| crystal | system | theory | remark | ⁶⁷Zn quadrupolar coupling constant C_Q [MHz] |
|---|---|---|---|---|
| amorphous InGaZnO4 of low density (5.24 g/cm³) | Zn atom (bonded to 4 O at 1.85 to 2.10 Å), defect-free, quenched sample 4 | HSE06 on r2SCAN geometries | such values missed their lab check; a learned potential made the glass | 29.2 |